Calculated properties

cubic Al (space group #225), under (111)[1-10] shear, all other stress components relaxed
functional: r²SCAN
remark: past the first instability in r2SCAN
d(Al–Al) (most elongated Al–Al bond, shear strain γ = 17.5%): 3.109 Å
d(Al–Al) (most elongated Al–Al bond, shear strain γ = 18.6%): 3.134 Å
d(Al–Al) (most elongated Al–Al bond, shear strain γ = 21%): 3.187 Å
d(Al–Al) (most elongated Al–Al bond, shear strain γ = 24.5%): 3.267 Å